Calculated properties

Tl₂SeI₂Br₄ (I4/m) by r2SCAN+rVV10 → net magnetization 0.00 μB/atom
ZrAl2 (Fd-3m) by DFT-r2SCAN → net magnetization 0.00 μB/atom
Mg₂Zn₃Si (magnesium zinc silicide) (P6₃/mmc) by DFT-r2SCAN → net magnetization 0.00 μB/atom
SmSI-type hafnium chloronitride by r2SCAN+D4 → net magnetization 0.00 μB/atom
Cs₂PbF₄ (cesium lead fluoride) (Aea2) by DFT-r2SCAN → net magnetization 0.00 μB/atom
Li-Ba-Pb compound LiBaPb₃ (I4mm) by DFT-r2SCAN → net magnetization 0.00 μB/atom
ScPd2Ga (Fm-3m) by r2SCAN+rVV10 → net magnetization 0.00 μB/atom
YBCO (Ba2YCu3O7) by DFT-PBEsol → net magnetization 0.00 μB/atom
vanadia (Cmm2) by DFT-r2SCAN → net magnetization 0.00 μB/atom
NaTaO₂ (sodium tantalum oxide) (R3m) by DFT-r2SCAN → net magnetization 0.00 μB/atom
Mg₃InSb₃ (magnesium indium antimonide) (P2/m) by DFT-r2SCAN → net magnetization 0.00 μB/atom
KGaTe₂ (potassium gallium telluride) (I4̄2d) by r2SCAN+rVV10 → net magnetization 0.00 μB/atom
CsPdCl3 (Ibam) by DFT-r2SCAN → net magnetization 0.00 μB/atom
RbLiCoH₅ (rubidium lithium cobalt hydride) (Pmmm) by DFT-r2SCAN → net magnetization 0.00 μB/atom
Th₂IrGe₂ (thorium iridium germanide) (C2/m) by DFT-PBEsol → net magnetization 0.00 μB/atom
Cd₂BeO₃ (cadmium beryllium oxide) (Cmc2₁) by DFT-HSE06 → net magnetization 0.00 μB/atom
antiperovskite MgNi₃C by DFT-r2SCAN (remark: the magnetic order is undecided) → net magnetization 0.11 μB/atom
K₃RhH₄F₁₀ (P1̄) by r2SCAN+rVV10 → net magnetization 0.00 μB/atom
Mg-Cu-Al compound MgCuAl (P6̄2m) by DFT-r2SCAN → net magnetization 0.00 μB/atom
K₂NaBP₂ (Ibam) by vdW-DF3-opt2 → net magnetization 0.00 μB/atom
CuGe₂ICl₂ (P3̄m1) by r2SCAN+D4 → net magnetization 0.00 μB/atom
KCu₄Se₃ (potassium copper selenide) (P4/mmm) by r2SCAN+rVV10 → net magnetization 0.00 μB/atom
Sc₃Rh₃SiP₂ (P6̄2m) by DFT-PBEsol → net magnetization 0.00 μB/atom
Cs₂SeI₄ (I4/mmm) by r2SCAN+rVV10 (remark: the magnetic order is undecided) → net magnetization 0.00 μB/atom